{"compound": "Tm(SO4)(OH)", "space_group": "P21/c", "system": "at 600 K", "method": "r²SCAN", "intragranular κ_lat along the a axis (grain size 100 nm) [W/(m·K)]": 1.2, "b-axis κph within one 100 nm crystallite [W/(m·K)]": 1.0, "c-axis lattice thermal conductivity of a single 100 nm grain [W/(m·K)]": 1.2}
{"compound": "GaCoMgO4", "space_group": "P4122", "system": "at 600 K", "method": "r2SCAN+U", "intragranular κ_lat along the a axis (grain size 100 nm) [W/(m·K)]": 11, "b-axis κph within one 100 nm crystallite [W/(m·K)]": 11, "c-axis lattice thermal conductivity of a single 100 nm grain [W/(m·K)]": 12}
{"compound": "NaCaSiO4H", "space_group": "P21", "system": "at 300 K", "method": "r²SCAN", "intragranular κ_lat along the a axis (grain size 100 nm) [W/(m·K)]": 1.9, "b-axis κph within one 100 nm crystallite [W/(m·K)]": 3.2, "c-axis lattice thermal conductivity of a single 100 nm grain [W/(m·K)]": 2.0}
{"compound": "Tl2PbHfS4", "space_group": "C2/c", "system": "at 300 K", "method": "r2SCAN+rVV10", "intragranular κ_lat along the a axis (grain size 100 nm) [W/(m·K)]": 0.67, "b-axis κph within one 100 nm crystallite [W/(m·K)]": 0.90, "c-axis lattice thermal conductivity of a single 100 nm grain [W/(m·K)]": 0.82}
{"compound": "Mn2MgO4", "space_group": "I41/a", "system": "at 300 K", "method": "r2SCAN+U", "intragranular κ_lat along the a axis (grain size 100 nm) [W/(m·K)]": 8.4, "b-axis κph within one 100 nm crystallite [W/(m·K)]": 8.4, "c-axis lattice thermal conductivity of a single 100 nm grain [W/(m·K)]": 9.6}
{"compound": "Mg3SeS2", "space_group": "Cc", "system": "at 600 K", "method": "r²SCAN", "intragranular κ_lat along the a axis (grain size 100 nm) [W/(m·K)]": 4.2, "b-axis κph within one 100 nm crystallite [W/(m·K)]": 3.6, "c-axis lattice thermal conductivity of a single 100 nm grain [W/(m·K)]": 4.4}
{"compound": "Nd2O2(O2)", "space_group": "C2/m", "system": "at 300 K", "method": "r²SCAN", "intragranular κ_lat along the a axis (grain size 100 nm) [W/(m·K)]": 8.0, "b-axis κph within one 100 nm crystallite [W/(m·K)]": 7.6, "c-axis lattice thermal conductivity of a single 100 nm grain [W/(m·K)]": 5.3}
{"compound": "defect stannite Ga2ZnSe4", "system": "at 300 K", "method": "r²SCAN", "intragranular κ_lat along the a axis (grain size 100 nm) [W/(m·K)]": 5.3, "b-axis κph within one 100 nm crystallite [W/(m·K)]": 5.3, "c-axis lattice thermal conductivity of a single 100 nm grain [W/(m·K)]": 3.8}